Q: What does HSE06 give for the Sc<sub>4</sub>Ir<sub>3</sub>Ag (11-20) surface in R-3m (6.8 Å thick film)?
A: The calculated E<sub>g</sub> is 0.00 eV.

Q: What does PBEsol give for MgCd<sub>2</sub>HgTe<sub>4</sub> in I-4?
A: The bulk modulus B is 40 GPa.

Q: What does HSE06 give for La<sub>2</sub>Rh<sub>2</sub>Pd in P4/mbm (remark: doubtful: it includes the strain energy of another functional's geometry)?
A: The ΔH<sub>f</sub> is -0.85 eV atom⁻¹.

Task: estimate the HSE06 result for HfZr<sub>5</sub>Fe<sub>8</sub>In<sub>2</sub> in C2/m.
Answer: calculated E<sub>g</sub> 0.00 eV

Q: What does PBEsol give for the Na<sub>4</sub>SnSe<sub>4</sub> (001) surface in P-42<sub>1</sub>c (7.3 Å thick film)?
A: The E<sub>vac</sub> − E<sub>VBM</sub> is 5.66 eV.

Task: estimate the r²SCAN result for the neutral Ar interstitial in Cs<sub>2</sub>TaOCl<sub>5</sub> in I4mm (pure-element reservoirs, 36-atom supercell).
Answer: formation enthalpy 0.74 eV

Q: What does rVV10 give for Sc<sub>4</sub>SeS<sub>3</sub>Te<sub>2</sub> in Cm?
A: The ΔH<sub>f</sub> is -1.64 eV atom⁻¹.

Task: estimate the HSE06 result for the Cu<sub>2</sub>HgGeSe<sub>2</sub>Te<sub>2</sub> (110) surface in Fmm2 (8.9 Å thick film) (remark: doubtful: it includes the strain energy of another functional's geometry).
Answer: surface formation energy 0.47 J m⁻²

Task: estimate the r²SCAN result for HfZr3Zn2In5 in Pm.
Answer: D(E) averaged from about 0.4 eV below to about 0.4 eV above E<sub>F</sub> 0.389 states/eV per atom, isotropic shear modulus μ (Hill approximation) 58.16 GPa, E<sub>VRH</sub> 145.8 GPa, E<sub>mix</sub> (ref. Zr<sub>4</sub>Zn<sub>2</sub>In<sub>5</sub> and Hf<sub>4</sub>Zn<sub>2</sub>In<sub>5</sub>, both P2/m) -2.297 meV/atom, VRH Poisson's ratio 0.254 and polycrystalline P-wave velocity 4.573 km s⁻¹

Q: What does Stillinger-Weber (force field) give for Cd4ZnSTe4 in Imm2?
A: The isotropic shear modulus μ (Hill approximation) is 22.29 GPa, the E<sub>VRH</sub> is 57.84 GPa, the VRH Poisson's ratio is 0.297, the polycrystalline P-wave velocity is 3.685 km s⁻¹, the transverse sound velocity v<sub>t</sub> of the polycrystalline aggregate is 1.980 km s⁻¹ and the Θ<sub>D</sub> (elastic) is 209.8 K.

Q: What does r2SCAN+D4 give for the Ca<sub>5</sub>MgS<sub>6</sub> (010) surface in C2/m (17.7 Å thick film)?
A: The E<sub>vac</sub> − E<sub>CBM</sub> is 1.82 eV.

Q: What does PET-OMat-S (machine-learned potential) give for a neutral Co vacancy in Ta2CoAl3 in R-3m (24-atom cell, from the pure elements)?
A: The formation enthalpy is 1.68 eV.